Within PBEsol on HSE06 geometries, the zinc-zinc pair (ZnSi–ZnSi) in diamond cubic elemental silicon (charge 0, spin 1, about D3d symmetry, nucleus: Si with 4 Si at 2.36 Å, 2.36 Å from the atom with the most spin, mean of 6 alike) (remark: the ground state is unsure; probably depends on the cell's size) is found to have a net spin on the atom (in its Voronoi cell) of 0.011 electrons.